First-principles data

With GGA-PBE, we obtain for CdY2P2Br2 (R3m) (under biaxial strain of +0.75% in the (0001) plane) a volume of 30.3 Å³/atom.

With GGA-PBEsol, we obtain for novgorodovaite (CaCH2O3Cl) (under biaxial strain of -0.5% in the (001) plane) (remark: doubtful) an electron effective mass of 3.37 m_e.